Computed values

Calculations on an O atom (neighbours In at 2.05 Å (which has 5 O), In at 2.09 Å (6 O), In at 2.16 Å (6 O); 2.6 Å from the defect) at interstitial H (charge -1; as H on metal; nearest metals In at 1.7 Å, Ga at 2.4 Å, In at 2.6 Å, In at 3.1 Å and In at 3.2 Å) in amorphous-phase InGaZnO4 with LAK on r²SCAN geometries (remark: such values missed their lab check; a learned potential made the glass; usually not the lowest form at this charge) yield an oxygen-17 quadrupolar coupling C_Q of 4.03 MHz and an electric-field-gradient (EFG) asymmetry η of 0.28.
With LAK on r²SCAN geometries, we obtain for an O atom (bonded to 1 In, 1 Ga and 2 Zn; 3.64 Å from the defect) at interstitial H (charge +1; as a hydroxyl; nearest metals Ga at 2.2 Å, Ga at 2.5 Å, Ga at 2.7 Å, In at 2.8 Å and Ga at 3.3 Å) in amorphous phase of In-Ga-Zn-O with 2:2:1 cation stoichiometry (remark: such values missed their lab check; a learned potential made the glass; the sign means little, as η is near 1) an oxygen-17 quadrupolar coupling C_Q of -3.56 MHz.